Simulation summary

AlAs (aluminum arsenide) [F-43m], slip by 1/2[1-10] on the (111) plane, shuffle set, free-electron concentration of 2×10²⁰ cm⁻³; HSE06 on r²SCAN geometries (remark: not checked against measurements); unstable stacking fault energy γ_usf with relaxation only normal to the slip plane 1198 mJ/m²
BN [F-43m], slip by 1/2[1-10] on the (111) plane, slip between the closely spaced atomic planes (glide set); r2SCAN (remark: not checked against measurements); unstable stacking fault energy γ_usf with relaxation only normal to the slip plane 11905 mJ/m²; normalized displacement at the GSFE curve maximum, with atoms relaxed only normal to the fault plane 0.5; ideal shear strength (atoms relaxed only normal to the slip plane) 159.62 GPa
ZnSe (zinc selenide) [F-43m], slip by 1/6[11-2] on the (111) plane, glide set, ε_zz = −3% with z normal to the slip plane, energies as enthalpies at the resulting constant σ_zz; HSE06 on r²SCAN geometries (remark: not checked against measurements); unstable stacking fault energy γ_usf with relaxation only normal to the slip plane 815 mJ/m²; generalised stacking fault energy at complete slip, with relaxation restricted to the normal direction 19.1 mJ/m²
intermetallic PtAl2 [Fm-3m], slip by 1/2[1-10] on the (110) plane, cut between adjacent atomic planes with a spacing of 2.09 Å; LDA on r²SCAN geometries (remark: not checked against measurements); unstable stacking fault energy γ_usf with relaxation only normal to the slip plane 1462 mJ/m²
C [Fd-3m], slip by 1/6[11-2] on (111), in the glide set, under 3% tensile strain along the plane's normal, counting the work against that constant stress; r2SCAN (remark: not checked against measurements); unstable stacking fault energy γ_usf with relaxation only normal to the slip plane 5583 mJ/m²; normalized displacement at the GSFE curve maximum, with atoms relaxed only normal to the fault plane 0.5; ideal shear strength (atoms relaxed only normal to the slip plane) 134.02 GPa; generalised stacking fault energy at complete slip, with relaxation restricted to the normal direction 118 mJ/m²
RuGa [Pm-3m], slip by [001] on (110); RPBE on r²SCAN geometries (remark: not checked against measurements); unstable stacking fault energy γ_usf with relaxation only normal to the slip plane 682 mJ/m²
SiC [F-43m], slip by 1/2[1-10] on the (111) plane, shuffle set, free-electron concentration of 2×10²⁰ cm⁻³; PBEsol on r²SCAN geometries (remark: not checked against measurements); unstable stacking-fault energy, also relaxed sideways 3344 mJ/m²
Ge [Fd-3m], slip by 1/2[1-10] on (111), in the shuffle set; HSE06 on r²SCAN geometries (remark: not checked against measurements; the cell has little or no gap); unstable stacking fault energy γ_usf with relaxation only normal to the slip plane 1602 mJ/m²
InSb (indium antimonide) [F-43m], slip by 1/2[1-10] on the (111) plane, slip between the widely spaced atomic planes (shuffle); r2SCAN (remark: not checked against measurements); unstable stacking-fault energy, also relaxed sideways 671 mJ/m²; normalised shear displacement at the peak of the γ-line, relaxed laterally and along the normal 0.5
AlN (aluminum nitride) [F-43m], slip by 1/2[1-10] on the (110) plane; HSE06 on r²SCAN geometries (remark: not checked against measurements); unstable stacking fault energy γ_usf with relaxation only normal to the slip plane 3471 mJ/m²
TiO2 [P42/mnm], slip by [10-1] on (101), between atomic planes 0.76 Å apart; PBEsol on r²SCAN geometries (remark: not checked against measurements; the crystal is soft or unstable, so it depends on the cell's height); unstable stacking fault energy γ_usf with relaxation only normal to the slip plane 2017 mJ/m²
InAs (indium arsenide) [P63mc], slip by 1/3[2-1-10] on the (0001) plane, slip between the widely spaced atomic planes (shuffle); LDA on r²SCAN geometries (remark: not checked against measurements); unstable stacking-fault energy, also relaxed sideways 699 mJ/m²
intermetallic IrAl [Pm-3m], shear displacement by [001] across the (110) plane, ε_∥ = −2% (biaxial, in-plane, tension positive); PBEsol on r²SCAN geometries (remark: not checked against measurements; the true top may lie between two points); unstable stacking-fault energy, also relaxed sideways 705 mJ/m²
PdGe (palladium germanide) [Pnma], shear displacement by [100] across the (010) plane, 1.78 Å gap between the atomic planes sheared past each other, unit cell with b < a < c; r2SCAN (remark: not checked against measurements); unstable stacking fault energy γ_usf with relaxation only normal to the slip plane 1227 mJ/m²; normalized displacement at the GSFE curve maximum, with atoms relaxed only normal to the fault plane 0.34; ideal shear strength (atoms relaxed only normal to the slip plane) 11.48 GPa
GaAs (gallium arsenide) [F-43m], slip by 1/6[11-2] on the (111) plane, glide-set plane neighbouring an intrinsic fault, as for twin growth; LDA on r²SCAN geometries (remark: not checked against measurements); unstable SFE with respect to the perfect crystal, out-of-plane relaxation only 1387 mJ/m²; generalized stacking fault energy (GSFE) at the end of the slip path, referenced to the perfect crystal, relaxed only normal to the fault plane 46.5 mJ/m²
Ga2O3 [R-3c], slip by 1/3[20-2-1] on (01-12), between atomic planes 1.43 Å apart; PBEsol on r²SCAN geometries (remark: not checked against measurements; the true top may lie between two points); unstable stacking-fault energy, also relaxed sideways 3821 mJ/m²
TaC (tantalum carbide) [Fm-3m], slip by 1/2[1-10] on the (110) plane, 3% out-of-plane compression, with work against the resulting constant stress counted in the energy; PBEsol on r²SCAN geometries (remark: not checked against measurements); unstable stacking fault energy γ_usf with relaxation only normal to the slip plane 2702 mJ/m²
intermetallic TiAl [P4/mmm], slip by 1/2[10-1] on the (111) plane; r2SCAN (remark: not checked against measurements; a lower, probably false magnetic state was set aside); unstable stacking fault energy γ_usf with relaxation only normal to the slip plane 1010 mJ/m²; normalized displacement at the GSFE curve maximum, with atoms relaxed only normal to the fault plane 0.76; generalised stacking fault energy at complete slip, with relaxation restricted to the normal direction 775 mJ/m²
GaN [P63mc], slip by 1/3[-12-10] on (10-10), between atomic planes 1.84 Å apart, with 10×10²⁰ free electrons per cm³; LDA on r²SCAN geometries (remark: not checked against measurements); unstable stacking fault energy γ_usf with relaxation only normal to the slip plane 2426 mJ/m²
NiSi [Pnma], slip by [100] on (010), between atomic planes 1.67 Å apart, axes b < a < c; LDA on r²SCAN geometries (remark: not checked against measurements); unstable stacking fault energy γ_usf with relaxation only normal to the slip plane 1871 mJ/m²
Ru [P63/mmc], slip by 1/3[-12-10] on the (10-10) plane, 3% out-of-plane tensile strain, with work against the resulting constant stress counted in the energy; PBEsol on r²SCAN geometries (remark: not checked against measurements); unstable stacking-fault energy, also relaxed sideways 918 mJ/m²
BeO (beryllium oxide) [P63mc], slip by 1/3[2-1-10] on the (0001) plane, slip between the widely spaced atomic planes (shuffle); r2SCAN (remark: not checked against measurements); unstable stacking fault energy γ_usf with relaxation only normal to the slip plane 2924 mJ/m²; normalized displacement at the GSFE curve maximum, with atoms relaxed only normal to the fault plane 0.5; ideal shear strength (atoms relaxed only normal to the slip plane) 35.42 GPa
ZnTe [F-43m], slip by 1/2[1-10] on (111), in the shuffle set, under 3% compressive strain along the plane's normal, counting the work against that constant stress; r2SCAN (remark: not checked against measurements); unstable stacking fault energy γ_usf with relaxation only normal to the slip plane 791 mJ/m²; normalized displacement at the GSFE curve maximum, with atoms relaxed only normal to the fault plane 0.5; ideal shear strength (atoms relaxed only normal to the slip plane) 6.25 GPa
intermetallic RuTi [Pm-3m], shear displacement by [001] across the (110) plane; LDA on r²SCAN geometries (remark: not checked against measurements); unstable stacking fault energy γ_usf with relaxation only normal to the slip plane 2183 mJ/m²
RhAl [Pm-3m], slip by [001] on (110); r2SCAN (remark: not checked against measurements); unstable stacking fault energy γ_usf with relaxation only normal to the slip plane 1561 mJ/m²; normalized displacement at the GSFE curve maximum, with atoms relaxed only normal to the fault plane 0.5; ideal shear strength (atoms relaxed only normal to the slip plane) 16.63 GPa
NiSi2 (nickel silicide) [Fm-3m], shear displacement by [100] across the (001) plane, cut between adjacent atomic planes with a spacing of 1.35 Å; LDA on r²SCAN geometries (remark: not checked against measurements); unstable stacking-fault energy, also relaxed sideways 1487 mJ/m²
InN (indium nitride) [P63mc], slip by 1/3[-1-123] on the (11-22) plane, cut between adjacent atomic planes with a spacing of 1.14 Å; r2SCAN (remark: not checked against measurements); unstable stacking fault energy γ_usf with relaxation only normal to the slip plane 2259 mJ/m²; normalized displacement at the GSFE curve maximum, with atoms relaxed only normal to the fault plane 0.75; ideal shear strength (atoms relaxed only normal to the slip plane) 23.17 GPa
GaSb [F-43m], slip by 1/2[1-10] on (111), in the shuffle set, with 2×10²⁰ free holes per cm³; HSE06 on r²SCAN geometries (remark: not checked against measurements; the cell has little or no gap); unstable stacking fault energy γ_usf with relaxation only normal to the slip plane 1080 mJ/m²
CoSi2 (cobalt silicide) [Fm-3m], slip by 1/2[1-10] on the (110) plane, cut between adjacent atomic planes with a spacing of 1.88 Å; RPBE on r²SCAN geometries (remark: not checked against measurements); unstable stacking-fault energy, also relaxed sideways 1060 mJ/m²
Ni2Si (nickel silicide) [Pnma], shear displacement by [010] across the (001) plane, 0.61 Å gap between the atomic planes sheared past each other, unit cell with b < a < c; r2SCAN (remark: not checked against measurements); unstable stacking fault energy γ_usf with relaxation only normal to the slip plane 1678 mJ/m²; normalized displacement at the GSFE curve maximum, with atoms relaxed only normal to the fault plane 0.5; ideal shear strength (atoms relaxed only normal to the slip plane) 15.78 GPa
BeSe (beryllium selenide) [F-43m], slip by 1/2[1-10] on the (111) plane, slip between the widely spaced atomic planes (shuffle); PBEsol on r²SCAN geometries (remark: not checked against measurements); unstable stacking-fault energy, also relaxed sideways 1213 mJ/m²
Rh [Fm-3m], slip by 1/6[11-2] on the (111) plane, 3% out-of-plane compression, with work against the resulting constant stress counted in the energy; RPBE on r²SCAN geometries (remark: not checked against measurements); unstable stacking fault energy γ_usf with relaxation only normal to the slip plane 537 mJ/m²; generalised stacking fault energy at complete slip, with relaxation restricted to the normal direction 180 mJ/m²